{"compound": "amorphous-phase ZrO2", "system": "reaction Zr-O + HCl → Zr-Cl + H-O of one molecule with one Zr-O bond, at one 2.05 Å bond picked as typical, with the attacked Zr bonded to 7 O, and the leaving O to 3 Zr at angles of 98° and 140° to the bond, in the product", "method": "r²SCAN+rVV10", "remark": "a learned potential made the glass; other bonds change too; the molecule falls apart with no barrier; the attacked bond doesn't fully break", "distance from the attacked Zr to the leaving O [Å]": 2.22, "distance from the attacked Zr to the molecule's Cl [Å]": 2.60, "distance from the molecule's Cl to the transferred H [Å]": 2.55, "distance from the leaving O to the transferred H [Å]": 1.00}
{"compound": "amorphous-phase ZrSiO4", "system": "reaction Zr-O + H2O → Zr-OH + H-O of one molecule with one Zr-O bond, at one 1.99 Å bond picked as typical, with the attacked Zr bonded to 8 O, and the leaving O to 1 Si and 1 Zr at an angle of 160° to the bond, at the transition state", "method": "r²SCAN+rVV10", "remark": "a learned potential made the glass; other bonds change too; the attacked bond doesn't fully break; a higher saddle may lie on the way", "distance from the attacked Zr to the leaving O [Å]": 2.30, "distance from the attacked Zr to the molecule's O [Å]": 2.14, "distance from the molecule's O to the transferred H [Å]": 2.03, "distance from the leaving O to the transferred H [Å]": 0.98}